Task: estimate the r2SCAN ΔSCF on r2SCAN+rVV10 geometries result for a surface Al atom (bonded to 3 O, and to C of the adsorbate; 0.5 Å above the adsorbate-free surface's top heavy atom) beside reacted ZnEt2 (split into C2H5Zn (on O) and C2H5 (on Al)) on bare (0001) surface of α-Al₂O₃ (surface coverage 0.73 nm⁻²) (remark: its lab check passed, but had no case like this; its calibration, in a metal, may not carry over; other products may be lower).
Answer: Al 2p3/2 XPS binding energy referred to the vacuum level of the surface before adsorption and calibrated to a single measured peak 77.26 eV

Task: estimate the PBEsol ΔSCF on r2SCAN+rVV10 geometries result for an Al atom (in CH5AlN; bonded to N and C, and to 2 N of the surface) of the adsorbed product of the step N-AlMe2* + NH3 → N-AlMe(NH2)* + CH4 (earlier: AlMe3 monomer binds at N-H and loses Me as CH4) on NH₂/H-terminated AlN(101̄0) (one NH₂ on each top-layer Al, one H on each top-layer N) (surface coverage 1.08 nm⁻²) (remark: its lab check passed, but had no case like this; its calibration, in a metal, may not carry over; the product may have lower forms).
Answer: Al 2p3/2 XPS binding energy referred to the vacuum level of the surface before adsorption and calibrated to a single measured peak 77.16 eV

Task: estimate the r2SCAN ΔSCF on r2SCAN+rVV10 geometries result for a surface Al atom (bonded to 6 Ni and 4 Al, and to C of the adsorbate; level with the adsorbate-free surface's top heavy atom) beside intact adsorbed CH3 on bare NiAl (110) substrate (surface coverage 1.08 nm⁻²) (remark: its lab check passed, but had no case like this; its calibration, in a metal, may not carry over).
Answer: Al 2p3/2 XPS peak position on a Fermi-referenced binding-energy scale calibrated with one measured line 72.63 eV

Task: estimate the RPBE ΔSCF on r2SCAN+rVV10 geometries result for a surface Al atom (bonded to 6 Ru and 2 Al, and to N and Si of the adsorbate; 0.2 Å above the adsorbate-free surface's top heavy atom) beside reacted SiH3(NMe2) (split into C2H7NSi (on Al and Ru) and 2 × H (on Ru)) on bare RuAl (110) substrate (surface coverage 1.00 nm⁻²) (remark: its lab check passed, but had no case like this; its calibration, in a metal, may not carry over; other products may be lower).
Answer: Al 2p3/2 XPS peak position on a Fermi-referenced binding-energy scale calibrated with one measured line 72.33 eV

Q: What does PBEsol ΔSCF on r2SCAN+rVV10 geometries give for an Al atom (bonded to 2 C and Cl, and to O of the surface) of intact adsorbed AlMe2Cl on (0001) face of low quartz (α-SiO₂), terminated by geminal silanols at 9.7 per nm² (surface coverage 0.70 nm⁻²) (remark: its lab check passed, but had no case like this; its calibration, in a metal, may not carry over)?
A: The Al 2p3/2 XPS binding energy referred to the vacuum level of the surface before adsorption and calibrated to a single measured peak is 78.76 eV.